* 4H-SiC (P63mc), interstitial Au, in its lowest form at each charge: DD-r²SCAN (remark: not checked against measurements) defect relaxation volume in charge state -1 at E_F = E_VBM 21.1 Å³, relaxation volume ΔV_rel of the -1 charge state, Fermi energy at the conduction band edge 20.6 Å³, dE_f/dε_∥ ((001) biaxial strain, tension positive, charge state -1, E_F = E_VBM) -434 meV/%, dE_f/dε for uniaxial stress ∥ [100] (ε > 0 in tension, q = -1, E_F = E_VBM, min. over orientations) -177 meV/%, maximum strain derivative of the defect formation energy over orientations, uniaxial tension along [100], charge state -1, Fermi level at the VBM -171 meV/%
* monoclinic hafnium(IV) oxide (P2_1/c), Si incorporated on the Hf sublattice, ground-state structure at each charge state q: HSE (remark: not checked against measurements) defect relaxation volume in charge state +1 at E_F = E_VBM -3.4 Å³, relaxation volume ΔV_rel of the +1 charge state, Fermi energy at the conduction band edge -3.4 Å³
* ordered Hf0.5Zr0.5O2 (Pc), N incorporated on the O sublattice adjacent to C incorporated on the O sublattice, ordered phase of the alloy, minimum-energy defect configuration at each q: DD-r²SCAN (remark: not checked against measurements) defect relaxation volume in charge state +1 at E_F = E_VBM 5.5 Å³, relaxation volume ΔV_rel of the +1 charge state, Fermi energy at the conduction band edge 7.6 Å³, dE_f/dε_∥ ((001) biaxial strain, tension positive, charge state +1, E_F = E_VBM) -316 meV/%, rate of change of formation energy with axial tensile strain, stress applied along [100] only, charge +1, electron chemical potential at the valence band maximum -139 meV/%
* alpha-quartz SiO2 (P3221), N on O's site next to interstitial H, in its lowest form at each charge: r²SCAN (remark: not checked against measurements) relaxation volume of the defect with charge 0 5.5 Å³, biaxial strain coefficient of the formation energy, (001) plane, tensile strain positive, charge state q = 0 -28 meV/%, strain sensitivity of the defect formation energy under [100] uniaxial tensile stress, signed minimum over orientations (q = 0) -23 meV/%, dE_f/dε for uniaxial stress ∥ [100] (ε > 0 in tension, q = 0, max. over orientations) -5 meV/%
* Ti2AlC (P6_3/mmc), B interstitial, energetically preferred site, B with 3 neighboring Al: r²SCAN (remark: rough, from a coarse k-mesh) relaxation volume ΔV_rel -3.2 Å³
* c-elemental silicon, Hf interstitial, ground-state structure at each charge state q: DD-r²SCAN (remark: the spin is unsure) defect relaxation volume in charge state +2 at E_F = E_VBM 16.3 Å³, relaxation volume ΔV_rel of the +2 charge state, Fermi energy at the conduction band edge 10.8 Å³, dE_f/dε_∥ ((001) biaxial strain, tension positive, charge state +2, E_F = E_VBM) -127 meV/%, dE_f/dε for uniaxial stress ∥ [110] (ε > 0 in tension, q = +2, E_F = E_VBM, min. over orientations) -66 meV/%, maximum strain derivative of the defect formation energy over orientations, uniaxial tension along [110], charge state +2, Fermi level at the VBM -53 meV/%
* germanium-I, F interstitial adjacent to a substitutional C dopant, ground-state structure at each charge state q: DD-r²SCAN defect relaxation volume in charge state -1 at E_F = E_VBM -19.2 Å³, relaxation volume ΔV_rel of the -1 charge state, Fermi energy at the conduction band edge -26.9 Å³, lower bound over defect orientations of the formation energy change per unit tensile biaxial strain in the (001) plane, charge -1, Fermi level at VBM 105 meV/%, (dE_f/dε_∥)_max over orientations, (001) biaxial strain, tension positive, q = -1, E_F = E_VBM 120 meV/%, dE_f/dε for uniaxial stress ∥ [110] (ε > 0 in tension, q = -1, E_F = E_VBM, min. over orientations) 49 meV/%, maximum strain derivative of the defect formation energy over orientations, uniaxial tension along [110], charge state -1, Fermi level at the VBM 59 meV/%
* beta-Si3N4 (P63/m), O on N's site next to P on Si's site, in its lowest form at each charge: r²SCAN (remark: not checked against measurements) defect relaxation volume in charge state -2 at E_F = E_VBM 5.5 Å³, relaxation volume ΔV_rel of the -2 charge state, Fermi energy at the conduction band edge 0.9 Å³, dE_f/dε_∥ ((001) biaxial strain, tension positive, charge state -2, E_F = E_VBM) -93 meV/%, dE_f/dε for uniaxial stress ∥ [100] (ε > 0 in tension, q = -2, E_F = E_VBM, min. over orientations) -49 meV/%, maximum strain derivative of the defect formation energy over orientations, uniaxial tension along [100], charge state -2, Fermi level at the VBM -4 meV/%
* diamond (carbon), Al interstitial, lowest-energy state along the hop path: r²SCAN (remark: this method missed its lab check) defect relaxation volume in charge state +3 at E_F = E_VBM 14.7 Å³, relaxation volume ΔV_rel of the +3 charge state, Fermi energy at the conduction band edge 17.2 Å³
* corundum (aluminum(III) oxide), S interstitial, lowest-energy state along the hop path: HSE (remark: a rival form or path lies close; not checked against measurements) defect relaxation volume in charge state +2 at E_F = E_VBM 19.9 Å³, relaxation volume ΔV_rel of the +2 charge state, Fermi energy at the conduction band edge 36.4 Å³
* wurtzite zinc monoxide (P6_3mc), Li incorporated on the Zn sublattice, ground-state structure at each charge state q: HSE (remark: not checked against measurements) relaxation volume of the defect with charge 0 -3.8 Å³
* zinc-blende gallium monophosphide (F-43m), phosphorus–gallium divacancy, ground-state structure at each charge state q: DD-r²SCAN (remark: not checked against measurements) defect relaxation volume in charge state +1 at E_F = E_VBM 4.4 Å³, relaxation volume ΔV_rel of the +1 charge state, Fermi energy at the conduction band edge 1.6 Å³, lower bound over defect orientations of the formation energy change per unit tensile biaxial strain in the (001) plane, charge +1, Fermi level at VBM -66 meV/%, (dE_f/dε_∥)_max over orientations, (001) biaxial strain, tension positive, q = +1, E_F = E_VBM -10 meV/%, dE_f/dε for uniaxial stress ∥ [110] (ε > 0 in tension, q = +1, E_F = E_VBM, min. over orientations) -57 meV/%, maximum strain derivative of the defect formation energy over orientations, uniaxial tension along [110], charge state +1, Fermi level at the VBM 1 meV/%